Simulation summary

At the level of a mean-field microkinetic model on r2SCAN+rVV10//rev-vdW-DF2 (worse than guessing on published processes), thermal ALD of NiSi with an allylcyclopentadienylnickel half-cycle followed by a SiH3CH3 half-cycle on Ni/Si-terminated NiSi(010), axis setting b < a < c (doses: 10 Pa for 2 s then 100 Pa for 10 s, with 5 s purges) (remark: this model missed its lab check; growth from the precursor alone may be false; the precursor already loosens a ligand as it lands; the model has no sink for the precursor's carbon, so any that stays limits growth; saturation is unsure, as dense layers rebuild the surface; no growth of NiSi, with solid SiC favoured; that may be false, as this functional puts deposition too far uphill; a gap in growth may be false, as a full layer can jam in the model) shows a net number of Ni atoms deposited per unit area per cycle at 400 °C of 0.00 atoms/nm² and a net number of Si atoms deposited per unit area per cycle at 400 °C of 0.00 atoms/nm².